Simulation summary

With DD-PBE0 on HSE06 geometries, we obtain for the Zn$_\text{Al}$-Hf$_\text{Al}$ complex in α-alumina (charge +1, spin 1/2, about C1 symmetry, nucleus: Al with 6 O at 1.83 to 1.99 Å, 1.95 Å from the atom with the most spin) (remark: HSE06, which gave the structure, may spread the hole too far) a quadrupole coupling constant C$_Q$(²⁷Al) of 3.09 MHz and an integrated spin magnetization in the atom's Voronoi volume of -0.004 electrons.

With PBEsol on HSE06 geometries, we obtain for the C$_\text{N}$-B$_\text{Al}$ complex in AlN (aluminum nitride) (charge 0, spin 1/2, about C1 symmetry, nucleus: Al with 3 N at 1.87 to 1.90 Å and 1 C at 2.00 Å, 2.0 Å from the atom with the most spin) a quadrupole coupling constant C$_Q$(²⁷Al) of 4.19 MHz and an integrated spin magnetization in the atom's Voronoi volume of 0.012 electrons.